compound  case  functional  remark  +3/+1 CTL relative to the Al₀.₂₅Ga₀.₇₅N VBM [eV]
an N vacancy near the interface of SiO2 on the polar faces of Al0.25Ga0.75N  0.7 Å into the Al0.25Ga0.75N from interface 2, the N face, (000-1), of Al0.25Ga0.75N against SiO2, at a site bonded to 1 Al + 2 Ga + 1 Si  r2SCAN  one site in one model; the defect moves or rebonds away from this site; includes a wider rearrangement of the stack; the same calculation in HSE06 missed its lab check  0.79